| formula | space group | theory | bulk modulus [GPa] |
|---|---|---|---|
| MgSn$_{2}$As$_{2}$ | R$\bar{3}$m | DFT-r2SCAN | 51 |
| Ba$_{2}$VO$_{4}$ | I4/mmm | DFT-r2SCAN | 102 |
| Rh$_{3}$Pt$_{5}$Zn$_{4}$ | P4/mmm | DFT-r2SCAN | 223 |
| Mn$_{5}$SiO$_{12}$ | Cmmm | r2SCAN+U | 260 |
| Cu$_{2}$MnSiO$_{4}$ | I$\bar{4}$2m | r2SCAN+U | 130 |
| KGd$_{4}$H$_{3}$Br$_{8}$ | Pmm2 | DFT-r2SCAN | 17 |
| Be(NO$_{3}$)F | P2$_{1}$2$_{1}$2$_{1}$ | r2SCAN+rVV10 | 11 |
| Y2Zr5O10N2 | P-1 | DFT-r2SCAN | 186 |
| CoIn2Te4 | P3m1 | r2SCAN+rVV10 | 35 |
| Hg$_{4}$InSbSe$_{4}$ | R3m | r2SCAN+rVV10 | 50 |
| W2CoB2 | P4/mbm | DFT-r2SCAN | 352 |
| CuCdO2 | P2/c | r2SCAN+U | 144 |
| Lu3Sc2Al3O12 | Ia-3d | DFT-r2SCAN | 178 |
| P2S7 | P21/c | r2SCAN+rVV10 | 12 |
| V3Co2Ru6Zn | P-3m1 | DFT-r2SCAN | 251 |
| KLaV2O6 | C2 | r2SCAN+U | 176 |
| ThMnSiH | P4/nmm | DFT-r2SCAN | 93 |
| RhPdSn | Pnma | DFT-r2SCAN | 169 |
| Rb$_{2}$CaSc$_{2}$Te$_{5}$ | R3m | DFT-r2SCAN | 32 |
| Fe$_{2}$CoRhAl$_{4}$ | R$\bar{3}$m | DFT-PBEsol | 198 |
| RuSb | Pnma | DFT-r2SCAN | 158 |
| Ca2Mg7Al3P9 | P63 | DFT-r2SCAN | 62 |
| NaAuF2 | R-3m | DFT-r2SCAN | 47 |
| LaNi$_{6}$Si$_{4}$ | P$\bar{6}$m2 | DFT-r2SCAN | 175 |